DFT results

formula; space group; case; method; remark; energy of formation [eV/atom]; measured
Mg₃SSe₂; I4̄m2, no. 119; -; revPBE+D3(BJ); -; -1.32; -
low-cristobalite AlPO4; C2221; -; SevenNet-l3i5 (machine-learned potential); -; -2.66; AlPO4 (phase not stated): formation enthalpy = -2.9949 eV/atom (single crystal, 298 K)
HfTa₄NbC₆; P3m1, no. 156; -; DFT-PBEsol; -; -0.74; -
W₃Co₃GeSi₂; P6̄2m, no. 189; -; SevenNet-0 (machine-learned potential); -; -0.30; -
Nb₂RhGa; Pmmm, no. 47; -; PET-OMat-S (machine-learned potential); -; -0.36; -
TiZr2NbSi4; Pmm2; -; vdW-DF-cx; doubtful: it includes the strain energy of another functional's geometry; -0.53; -
SnGeO₄; Pmmm, no. 47; -; MACE-MPA-0 (machine-learned potential); -; -1.73; -
Sn₃Ge₃N₈; R3, no. 146; -; PET-OMat-S (machine-learned potential); -; 0.18; -
YGa₂Al₃N₆; P3m1, no. 156; -; MACE-MPA-0 (machine-learned potential); -; -1.04; -
GaTaC2; P63mc; -; RPBE; doubtful: it includes the strain energy of another functional's geometry; 0.22; -
Mg₄SSeTe₂; R3m, no. 160; -; PET-OMAD-S (machine-learned potential); -; -1.03; -
La3LuO6; Pm; -; vdW-DF; doubtful: it includes the strain energy of another functional's geometry; -3.74; -
Ta2Se3S; -; sheet; DFT-PBE; -; -0.87; -
Ni₂OTe; P2₁/m, no. 11; -; LAK; doubtful: it includes the strain energy of another functional's geometry; -0.46; -
Fe₂MoO₆; P4₂/mnm, no. 136; -; PBE+U; -; -1.82; -
PbZnS₂; P6̄m2, no. 187; -; vdW-DF-C09; doubtful: it includes the strain energy of another functional's geometry; -0.47; -
LiNbSe₃; R3̄c, no. 167; -; DFT-PBE; -; -0.70; -
CdZnGe₂O₆; R3, no. 146; -; DFT-PBEsol; -; -1.60; -
Ga₅AlBi₆; Cm, no. 8; -; PET-OMat-S (machine-learned potential); -; 0.06; -
CrCoSeTe; P3m1, no. 156; -; DFT (LDA); doubtful: it includes the strain energy of another functional's geometry; 0.04; -
NiO; P4/nmm, no. 129; -; rev-vdW-DF2; -; -0.64; NiO (rocksalt, Fm-3m): formation enthalpy = -239.7 kJ/mol (298 K)
Ni₄GeSi₃; Pm, no. 6; -; DFT-r2SCAN; doubtful: it includes the strain energy of another functional's geometry; -0.42; -
TaMoB4; P-6m2; -; PET-OMat-S (machine-learned potential); -; -0.51; -
W₄FeNiB₄; C2/m, no. 12; -; revPBE; -; -0.43; -